Computed values

hydroxylated m-HfO₂(-111) with 2.3 terminal OH, 2.3 bridging OH and 2.3 H₂O per nm², surface Hf atom (bonded to 6 O, and to O of the adsorbate; 1.9 Å below the adsorbate-free surface's top heavy atom) beside reacted acetylacetone (enol) (split into C5H7O2 (on Hf) and H (on O)), coverage 0.76 per nm² by PBEsol ΔSCF on r²SCAN+rVV10 geometries (remark: its lab check passed, but had no case like this; its calibration, in a metal, may not carry over; other products may be lower; less sure for a transition metal in a compound) => Hf 4f7/2 core-level binding energy (CLBE, from the surface's pre-adsorption vacuum level, aligned to one measured peak) 20.77 eV